Calculations on PtCa2 (space group Pnma) with r²SCAN yield a solar absorptivity of a planar surface of 43 %, a plasmonic quality factor −ε1/ε2 at 633 nm of 0.76, a spectral reflectance at 633 nm of 65 % and a luminous transmittance in daylight (10 nm film) of 45 %. With r²SCAN+U, we obtain for FeMn2LiO6 (space group R3) an atomic volume of 9.2 Å^3/atom.